DFT results

HgAg2GeS2Te2 (space group C2), -4.5% [010] uniaxial strain / GGA-PBEsol / volume: 26.0 Å³/atom
Al5Co (space group P4/mmm) / MACE-MPA-0 (machine-learned potential) / elastic constant C44: 31.44 GPa / Poisson's ratio (Hill average): 0.330 / longitudinal speed of sound in a polycrystal: 6.397 km/s / transverse speed of sound in a polycrystal: 3.223 km/s / elastic Debye temperature: 438.7 K